Calculated properties

compound & symmetry & method & result \\
\hline
monoclinic CaPtF$_{6}$ & C2/m & r²SCAN & average Ca Bader charge 1.73 e; average Pt Bader charge 2.09 e; average F Bader charge -0.64 e \\
monoclinic RbCrPuO$_{6}$ & P2$_{1}$ & r2SCAN+U & average Rb Bader charge 0.92 e; average Cr Bader charge 2.18 e; average Pu Bader charge 2.54 e; average O Bader charge -0.94 e \\
La3ZnSn2 & Pnma & r²SCAN & average La Bader charge 1.29 e; average Zn Bader charge -0.69 e; average Sn Bader charge -1.59 e \\
CsSr2PaO5 & Immm & r²SCAN & average Cs Bader charge 0.81 e; average Sr Bader charge 1.60 e; average Pa Bader charge 2.86 e; average O Bader charge -1.37 e \\
monoclinic CaMgSi & P2$_{1}$/m & r²SCAN & average Ca Bader charge 1.35 e; average Mg Bader charge 1.47 e; average Si Bader charge -2.82 e \\
monoclinic V$_{3}$TeI$_{4}$Cl$_{3}$ & Cm & r2SCAN+U+rVV10 & average V Bader charge 1.44 e; average Te Bader charge -0.50 e; average I Bader charge -0.46 e; average Cl Bader charge -0.66 e \\
cubic Ti$_{4}$Zn$_{2}$N & Fd$\bar{3}$m & r²SCAN & average Ti Bader charge 1.12 e; average Zn Bader charge -1.30 e; average N Bader charge -1.87 e \\
trigonal AgCrIO$_{6}$ & P$\bar{3}$1c & r²SCAN & average Ag Bader charge 0.99 e; average Cr Bader charge 1.98 e; average I Bader charge 3.54 e; average O Bader charge -1.08 e \\
monoclinic Sr$_{5}$P$_{8}$ & C2/m & r2SCAN+rVV10 & average Sr Bader charge 1.44 e; average P Bader charge -0.90 e \\
tetragonal Zn$_{2}$TiO$_{4}$ & P4$_{3}$22 & r²SCAN & average Zn Bader charge 1.36 e; average Ti Bader charge 2.34 e; average O Bader charge -1.27 e \\
triclinic C$_{16}$H$_{13}$N$_{3}$O$_{5}$S & P$\bar{1}$ & r2SCAN+rVV10 & average C Bader charge 0.14 e; average H Bader charge 0.15 e; average O Bader charge -1.05 e; average N Bader charge -0.76 e; average S Bader charge 3.45 e \\
Rb$_3$Se$_6$Sr$_2$U & C2/m, No. 12 & r2SCAN+rVV10 & average Rb Bader charge 0.79 e; average Sr Bader charge 1.50 e; average U Bader charge 2.05 e; average Se Bader charge -1.24 e \\
monoclinic Au$_{5}$Sn$_{7}$ & C2/m & r²SCAN & average Au Bader charge -0.89 e; average Sn Bader charge 0.63 e \\
Ra4YIr3O12 & R-3m & r²SCAN & average Ra Bader charge 1.65 e; average Y Bader charge 2.19 e; average Ir Bader charge 1.73 e; average O Bader charge -1.17 e \\
RhIrPd & P-3m1 & r²SCAN & average Rh Bader charge 0.06 e; average Ir Bader charge -0.01 e; average Pd Bader charge -0.05 e \\
tetragonal EuScIn$_{6}$ & P4/mmm & r²SCAN & average Eu Bader charge 1.12 e; average Sc Bader charge 1.38 e; average In Bader charge -0.42 e \\
tetragonal Sc$_{2}$TiPd$_{9}$ & P4/mmm & r²SCAN & average Sc Bader charge 1.66 e; average Ti Bader charge 1.59 e; average Pd Bader charge -0.54 e \\
triclinic C$_{16}$H$_{32}$CuN$_{14}$O$_{6}$ & P$\bar{1}$ & r2SCAN+rVV10 & average Cu Bader charge 1.07 e; average C Bader charge 0.76 e; average O Bader charge -1.25 e; average N Bader charge -0.93 e; average H Bader charge 0.23 e \\
CaPtGa4 & Cmcm & r²SCAN & average Ca Bader charge 1.36 e; average Pt Bader charge -1.53 e; average Ga Bader charge 0.04 e \\
monoclinic Ba$_{3}$CaPt$_{2}$ & C2/m & r2SCAN+rVV10 & average Ba Bader charge 0.92 e; average Ca Bader charge 0.97 e; average Pt Bader charge -1.87 e \\
orthorhombic Na$_{8}$As$_{2}$Te & Immm & r2SCAN+rVV10 & average Na Bader charge 0.79 e; average As Bader charge -2.28 e; average Te Bader charge -1.72 e \\
Sr3Rh2 & Cmmm & r²SCAN & average Rh Bader charge -1.37 e \\
monoclinic C$_{2}$H$_{5}$CuO$_{4}$P & P2$_{1}$/c & r2SCAN+rVV10 & average Cu Bader charge 1.28 e; average H Bader charge 0.30 e; average C Bader charge -0.41 e; average P Bader charge 3.69 e; average O Bader charge -1.41 e \\
NpFeC2 & Amm2 & r²SCAN & average Np Bader charge 1.68 e; average Fe Bader charge 0.43 e; average C Bader charge -1.05 e \\